{"compound": "regular-density glassy SiO₂ (structure created by bond switching)", "system": "reaction Si-O + H2O → Si-OH + H-O of one molecule with one Si-O bond, initial adsorbate-free structure, one representative bond, r = 1.62 Å, attacked atom Si (neighbors O ×4), leaving atom O (neighbors Si ×2, bond angle 157°)", "method": "r2SCAN+rVV10", "remark": "the glass is a bond-switching model", "Bader charge of the attacked Si [e]": 3.27, "Bader charge of the leaving O [e]": -1.65}